Computed values

zinc-blende CdSe [F-43m, No. 216] by PBE+D3 → calculated band gap 0.59 eV [observed: band gap = 1.7 eV (zincblende, 300 K)]
B1 CdO, neutral cadmium vacancy defect (VCd), 32-atom cell by DFT-LDA → net spin moment of the cell 2.05 μB, largest spin moment on one atom 0.152 μB